Task: estimate the PBEsol+DMFT result for the (110) surface of SrFeO2Cl in C2/m (10.8 Å film) (remark: not the ground state).
Answer: largest paramagnetic-state d-shell local moment at long times 4.708 μ_B and instantaneous d-shell moment (maximum over sites) 4.734 μ_B

Q: What does HSE06 hybrid DFT give for Pb2CdSe3 in P-3m1?
A: The formation energy per atom is -0.60 eV per atom.

Task: estimate the DFT (PBEsol) result for the (100) surface of GaCuPt2Sr in #119 (8.3 Å film).
Answer: work function Φ 3.73 eV

Task: estimate the DFT (PBEsol) result for Al8Mn5 in #160.
Answer: electronic DOS in a window of about ±0.4 eV centered on the Fermi energy 0.689 states/eV per atom, spin polarization P close to the Fermi level -9.84 % and largest atomic spin magnetic moment 0.862 μ_B

Q: What does r2SCAN meta-GGA give for a neutral vacancy on the magnesium sublattice in MgRbBO3 in #198 (24-atom cell)?
A: The cell spin magnetic moment is 2 μ_B and the largest atomic spin magnetic moment is 0.323 μ_B.

Task: estimate the r2SCAN meta-GGA result for AlFe2 in #141.
Answer: formation energy per atom -0.18 eV per atom

Q: What does vdW-DF2 give for a neutral Sn vacancy (next to 2 Ge and 2 Si) in SnGe2Si4 in Imm2 (28-atom cell)?
A: The calculated HOMO-LUMO gap is 0.000 eV.

Q: What does DFT (PBEsol) give for the (100) surface of SnCd2GeAs4 in #121 (11.8 Å film)?
A: The E_vac − E_CBM is 4.62 eV.

When bulk AlAgS2 (chalcopyrite, I-42d) is measured, the band gap is 3.13 eV.
Q: What does GW (G₀W₀@PBE) give for the (010) surface of AlAgS2 in #33 (7.9 Å film)?
A: The calculated lowest direct bandgap is 3.910 eV.

Q: What does DFT (PBEsol) give for the (010) surface of Be2MgS3 in #9 (10.9 Å film)?
A: The E_surf is 0.65 J/m2.

Task: estimate the HSE06 hybrid DFT result for Pb5S2SeTe2 in #12.
Answer: calculated VBM–CBM gap 0.92 eV

Q: What does DFT (PBEsol) give for SnGe4Se3Te2 in #1?
A: The calculated widest DOS gap near the Fermi level EF is 0.260 eV and the calculated HOMO-LUMO gap is 0.260 eV.

Q: What does vdW-DF-cx give for a neutral Si-on-Ge antisite in SnGe2Si5 in I-42m (32-atom cell, from the pure elements) (remark: doubtful: it includes the strain energy of another functional's geometry)?
A: The formation energy E_f is -0.05 eV.

Q: What does HSE06 hybrid DFT give for Pd8ON15 in #1 (middle pair)?
A: The calculated HOMO-LUMO gap is 0.000 eV.

Task: estimate the r2SCAN meta-GGA result for neutral antisite magnesium on the cadmium sublattice (site 1 of 3) in ZnCd6MgS8 in #111 (32-atom cell).
Answer: calculated widest DOS gap near the Fermi level EF 2.025 eV and calculated HOMO-LUMO gap 2.025 eV

Task: estimate the HSE06 hybrid DFT result for the (100) surface of Rh2Zr in #62 (5.5 Å film).
Answer: work function Φ 3.74 eV

Task: estimate the optPBE-vdW result for an indium-for-silver substitution in Ag3Pt in #221 (1 in 24) (remark: doubtful: it includes the strain energy of another functional's geometry).
Answer: substitution energy -0.95 eV

Task: estimate the r2SCAN+D3(BJ)-ATM result for a rhodium-for-zinc substitution in hexagonal ZnS (1 in 18).
Answer: cell spin magnetic moment 3 μ_B and largest atomic spin magnetic moment 1.726 μ_B

Task: estimate the PET-OMat-S (machine-learned potential) result for Zr2HfCa3N6 in #12.
Answer: lowest zone-centre optic mode frequency (negative when imaginary) 84.57 cm⁻¹

Q: What does HSE06 hybrid DFT give for SnIn15Rh4Ca4 in #38?
A: The electronic DOS in a window of about ±0.4 eV centered on the Fermi energy is 0.187 states/eV per atom.

Q: What does DFT (PBEsol) give for the (101) surface of AuZr4Ge in #124 (8.4 Å film)?
A: The E_surf is 1.81 J/m2.

Task: estimate the DFT (PBEsol) result for the (110) surface of Fe2Pt3Ni in P4/mmm (5.7 Å film).
Answer: work function Φ 5.23 eV

Task: estimate the HSE06 hybrid DFT result for a gold-for-aluminum substitution in B2 AlRu (1 in 16).
Answer: substitution energy 3.14 eV

Task: estimate the DFT-LDA result for a sheet of CrTe2I in C2/m (1 layer).
Answer: net magnetization 0.75 μB per atom

Q: What does r2SCAN meta-GGA give for Ni2PtPd3Fe3 in #8?
A: The mean separation ⟨d⟩ between platinum and its 12 closest neighbors is 2.677 Å and the mean separation ⟨d⟩ between palladium and its 12 closest neighbors is 2.660 Å.

Q: What does DFT (PBEsol) give for Fe3CoPt4Ni6 in Pm?
A: The electronic DOS in a window of about ±0.4 eV centered on the Fermi energy is 1.166 states/eV per atom, the spin polarization P close to the Fermi level is -56.30 %, the largest atomic spin magnetic moment is 2.851 μ_B and the mixing energy relative to Co2Pt2Ni3 and Fe2Pt2Ni3 in the R-3m structure is -5.247 meV per atom.

Q: What does r2SCAN+D3(BJ) give for a two-dimensional (2D) nanosheet of BiTeSe4 in #2 (3 layers)?
A: The work function Φ is 5.82 eV.

Task: estimate the DFT (PBEsol) result for a neutral vacancy on the fluorine sublattice in MnCaCs2F6 in #225 (30-atom cell) (remark: doubtful: the moment doesn't fit the electron count, so bands are partly filled on this k-mesh).
Answer: cell spin magnetic moment 14.12 μ_B and largest atomic spin magnetic moment 4.362 μ_B

Task: estimate the r2SCAN meta-GGA result for a neutral vacancy on the cadmium sublattice (site 3 of 4) in Cd6S5Se in #47 (24-atom cell).
Answer: mean radial displacement of the defect's first coordination shell (positive outward) 0.102 Å and maximum host-atom displacement 0.187 Å

Q: What does r2SCAN+SOC give for a neutral vacancy on the platinum sublattice (site 1 of 5) in Au3Pt12V in #123 (32-atom cell)?
A: The electronic DOS in a window of about ±0.4 eV centered on the Fermi energy is 0.940 states/eV per atom.

Q: What does DFT (PBEsol) give for Ca substituting for Lu in LuCuSi in P63/mmc (1 in 8)?
A: The electronic DOS in a window of about ±0.4 eV centered on the Fermi energy is 0.362 states/eV per atom.

Task: estimate the DFT (PBEsol) result for the (100) surface of Ti2Co2Cu in P4/mbm (10.0 Å film).
Answer: electronic DOS in a window of about ±0.2 eV centered on the Fermi energy 0.967 states/eV per atom